Computed values

HSE predicts that In-site Al with added H close to the a-HfO2/a-In3GaZn2O8 interface (depth in a-In3GaZn2O8 = 1.5 Å, relative to interface 1) (remark: one site in one model; the passivant doesn't stay bonded at the defect; its depth differs with its charge) has a total spin moment in charge state +1 of 0.00 Bohr magnetons. HSE predicts that S on a lattice site adjacent to an interstitial C atom in elemental silicon-I (charge +1, spin 1/2, about Cs symmetry, nucleus: Si with 1 S at 2.26 Å and 3 Si at 2.32 to 2.38 Å, 3.25 Å from the atom with the most spin, mean of 2 alike) has an atomic spin population (Voronoi partitioning) of 0.034 electrons, a net s-electron spin within the atom's projector augmented-wave sphere of 0.003 electrons, an integrated p spin density inside the atomic PAW sphere of 0.015 electrons and a Nd↑ − Nd↓ in the atom's PAW sphere of 0.001 electrons. r²SCAN predicts that Sb on Si's site in Si2N2O in Cmc21 (in its lowest form at each charge) (remark: not checked against measurements) has a relaxation volume in charge state +1 with the Fermi level at the valence band maximum of 6.4 Å^3, a charge-state +1 relaxation volume, Fermi level pinned to the conduction band edge of 17.0 Å^3, a gradient of formation energy against tensile biaxial strain, (001) plane, charge +1, p-type limit (EF at VBM) of -90 meV/% and a strain sensitivity of the charged-state formation energy at the VBM, q = +1, uniaxial tensile stress along [100], signed per unit tensile strain of -34 meV/%. r2SCAN+rVV10 gives an N atom (in C6H18N3Zr; bonded to 2 C and Zr) of reacted Zr(NMe2)4 (split into C6H18N3Zr (on Hf and O) and C2H7N (with H from the slab, with no bond to the surface)) on hydroxylated monoclinic HfO2(-111), with 2.3 terminal OH and 2.3 bridging OH per nm² (coverage 0.76 per nm²) (remark: other products may be lower) a smallest bonded N–C distance of 1.44 Å, a longest N–C bond length of 1.45 Å, a d_N-Zr of 2.07 Å and a height h above the top non-H atom of the adsorbate-free slab of 2.9 Å.